First-principles data

| compound | case | method | remark | binding energy per atom against isolated adatoms (positive if bound) [eV] | energy to detach one atom as an isolated adatom [eV] | binding energy per atom against free atoms (positive if bound) [eV] |
|---|---|---|---|---|---|---|
| Sb_2 cluster on the clean TiC(100) surface | putative global minimum, unreacted with the surface | PBEsol | the same calculation in r2SCAN+rVV10 missed its lab check | 0.51 | 1.03 | 3.55 |